DFT results

Q: What does LDA give for Sr4SiGeO8 in Pc, No. 7 (remark: doubtful: it includes the strain energy of another functional's geometry)?
A: The mixing energy relative to Sr2SiO4 and Sr2GeO4 in the P21/c structure is 5.483 meV per atom.